With r2SCAN+rVV10, we obtain for one He atom on free-standing monolayer 1H-WS2 with two S vacancies, one in each face and as close as they can be (at the vdW adsorption minimum) an absolute height relative to the sheet midplane of 3.90 angstrom, a distance to the centre of the defect measured parallel to the sheet of 0.08 angstrom, a He Bader charge of -0.01 e, a nearest-neighbor distance from guest He to sheet W of 4.21 angstrom, a nearest-neighbor distance from guest He to sheet S of 3.80 angstrom and a max. atomic displacement (sheet) of 0.00 angstrom. With HSE06 on r2SCAN+rVV10 geometries, we obtain for Ca-doped polar orthorhombic HfO₂ (Pca2₁) with Ca on 3.12% of cation sites and charge-compensating vacancies on 1.56% of O sites (on a (111) polar-phase template at +1% epitaxial strain, in its own energetically favored orientation, one Hf₃₁CaO₆₃ quasirandom configuration) (remark: not checked against measurements) a computed band-gap energy (counting any defect levels) of 5.2 eV. Calculations on a C atom (bonded to 2 H, and to N of the surface) of intact adsorbed CH2 on NH₂/NH-terminated β-Si₃N₄(0001) with 6.0 NH₂ nm⁻² and 6.0 NH nm⁻² (surface coverage 0.67 nm⁻²) with PBEsol ΔSCF on r2SCAN+rVV10 geometries (remark: its lab check passed, but had no case like this; at best metastable, as a reacted form is lower) yield a C 1s core-electron binding energy (CEBE) from the adsorbate-free substrate's vacuum level on a scale anchored to one measured line of 287.21 eV. With r2SCAN+rVV10, we obtain for the reaction O-H* + MoOF4 → O-MoF4(OH)* on OH-terminated amorphous SiO₂ (4.1 OH nm⁻²) (cell footprint 1.45 nm²) (remark: one patch of a glass that a learned potential made; the slab has a lower form) a H–O separation at the saddle point for the bond that forms of 1.35 angstrom, a Mo–O separation at the saddle point for the bond that forms of 1.99 angstrom, a dTS(O–H) of the bond cleaved in the reaction of 1.09 angstrom and a TS imaginary frequency (lower bound) of 111 1/cm.